DFT results

Formula; Symmetry; Case; Functional; Work function [eV]
Ti₅O; C2/c; (211̄) slab; DFT-r2SCAN; 3.45